DFT results

Mg2Cd2S3Se [R-3m]
functional: LDA
remark: doubtful: it includes the strain energy of another functional's geometry
heat of formation: -1.14 eV atom⁻¹

ScMnIr4 [F-43m], on the lattice of ScMnNi4
functional: GGA-PBEsol
near-Fermi-level density of states (DOS, window half-width ≈ 0.2 eV): 0.728 states/eV per atom
spin polarization near the Fermi level: 14.21 %
highest spin moment of any atom: 3.383 μB

Cr2 Fe1 Ga1 N1 [P4/mmm, no. 123]
functional: PBEsol+SOC
near-Fermi-level density of states (DOS, window half-width ≈ 0.2 eV): 0.884 states/eV per atom
highest spin moment of any atom: 1.253 μB
magnitude of the largest atomic orbital magnetic moment: 0.063 μB

As2 Ba3 Sb1 [P6̄2m, no. 189], (101̄0) plane strained biaxially by -1.2%
functional: PET-OMat-S (machine-learned potential)
volume per atom: 39.1 Å3/atom

Al2 Cd1 Mn1 [I4/mmm, no. 139]
functional: HSE06
remark: not the ground state; doubtful
lowest zone-center optical phonon frequency (negative if imaginary): 101.1 cm^-1

F2 I1 La1 [R3̄m, no. 166], (0001) plane strained biaxially by +3%
functional: r²SCAN+D3(BJ)
volume per atom: 23.1 Å3/atom

As1 Ga1 In1 Sb1 [P4/mmm, no. 123], at p = 1 GPa
functional: HSE06
near-Fermi-level density of states (DOS, window half-width ≈ 0.2 eV): 0.441 states/eV per atom
average electron speed at the Fermi level: 9.719 10⁵ m/s

Hf1 Pt1 S6 Sn1 [P3̄1c, no. 163]
functional: r²SCAN+rVV10
volume per atom: 22.1 Å3/atom

Se10 Sn4 V1 [P3̄m1, no. 164]
functional: PBEsol+DMFT
largest paramagnetic-state d-shell local moment at long times: 1.615 μB
maximum equal-time d-shell moment: 2.233 μB
quasiparticle mass renormalization: 2.781

Ga3 La4 O12 Sc1 [P1̄, no. 2]
functional: r²SCAN
heat of formation: -3.18 eV atom⁻¹

Mn3Co4Ga [I41/amd]
functional: r²SCAN
crystal density: 8.537 g/cm³
average nearest-neighbor distance: 2.446 Å
lattice parameter a: 5.686 Å
length of lattice vector c: 11.32 Å

Mo1 Ta6 [I4/mmm, no. 139]
functional: WC
volume per atom: 17.4 Å3/atom

CrCu5 [C2/m]
functional: optB88-vdW
volume per atom: 12.2 Å3/atom

As4 Be1 Ge2 Hg1 [Aem2, no. 39]
functional: GGA-PBEsol
heat of formation: -0.02 eV atom⁻¹

C1 Mo2 P2 Sr2 [C2/m, no. 12], (100) plane strained biaxially by +1%
functional: MGGAC
near-Fermi-level density of states (DOS, window half-width ≈ 0.2 eV): 0.657 states/eV per atom

Co4 Mo1 Nb1 Ni2 [Cmmm, no. 65], lattice parameters set to NbMoIr₂Co₄ values
functional: r²SCAN
near-Fermi-level density of states (DOS, window half-width ≈ 0.2 eV): 0.874 states/eV per atom
spin polarization near the Fermi level: 18.27 %
highest spin moment of any atom: 0.817 μB

Cu1 Rh1 Sc2 [Fm3̄m, no. 225]
functional: WC
near-Fermi-level density of states (DOS, window half-width ≈ 0.2 eV): 0.667 states/eV per atom
average electron speed at the Fermi level: 5.232 10⁵ m/s

Mg1 Se1 Sn1 Te1 [P3m1, no. 156]
functional: N12
remark: doubtful: it includes the strain energy of another functional's geometry
heat of formation: -0.41 eV atom⁻¹

CrNi3S4 [P-43m]
functional: GGA-PBEsol
remark: without LO-TO splitting
highest-frequency Γ mode without LO–TO splitting: 466 cm^-1

C1 In1 Mo2 [R3m, no. 160]
functional: PET-OMAD-S (machine-learned potential)
shear modulus (VRH average): 79.15 GPa
VRH Young's modulus: 204.9 GPa
c11: 266.8 GPa
c12: 116.1 GPa
c13: 110.1 GPa
c33: 290.1 GPa

BaZrHf2O7 [C2]
functional: HSE06
calculated lowest direct bandgap: 5.219 eV
hole effective mass (harmonic mean over directions): 2.010 m0

Al3 Co3 Ni2 Ti2 [P4mm, no. 99], at p = 2 GPa
functional: GGA-PBEsol
volume per atom: 11.9 Å3/atom

Ir2 Pt7 [P3̄1m, no. 162]
functional: LDA (VWN)
calculated electronic band gap: 0.00 eV

As1 Ga1 In4 Sb4 [Imm2, no. 44], (001) plane strained biaxially by +0.8%
functional: GGA-PBEsol
volume per atom: 32.3 Å3/atom

Al5 As2 N3 [Cm, no. 8]
functional: r²SCAN+D3(BJ)
remark: doubtful: it includes the strain energy of another functional's geometry
heat of formation: -0.96 eV atom⁻¹

TaRu [P4/mmm], +0.5% biaxial strain in the (100) plane
functional: r²SCAN
R at 589 nm: 49.58 %
refractive index at 589 nm: 3.949
extinction coefficient k at 589 nm: 2.615
refractive index at 193 nm: 1.440
extinction coefficient k at 193 nm: 3.296

Ba2 O1 S1 [Cc, no. 9]
functional: HSE06
remark: doubtful: two programs disagree under PBEsol
energy relative to the ordered Pnnm structure: -25.65 meV per atom

As4 Ge1 Pb1 Zn2 [I4̄2m, no. 121]
functional: GGA-PBEsol
heat of formation: -0.05 eV atom⁻¹

Ni3 O6 Pt1 [R3, no. 146]
functional: GGA-PBEsol
remark: not the ground state
volume per atom: 9.5 Å3/atom

In1 Ni1 Se8 V4 [F4̄3m, no. 216]
functional: vdW-DF2
remark: doubtful
volume per atom: 23.3 Å3/atom

FeB-type TiSi, +3% shear, axes [010] and [001]
functional: HSE06
near-Fermi-level density of states (DOS, window half-width ≈ 0.2 eV): 0.197 states/eV per atom
strain energy per atom: 4.282 meV per atom
τ_shear: 3.120 GPa

Fe4Cu3Pt2 [Imm2]
functional: EAM (force field)
remark: doubtful: it relaxed to a cell whose proportions differ from the given one's by over 8%
lowest zone-center optical phonon frequency (negative if imaginary): 81.21 cm^-1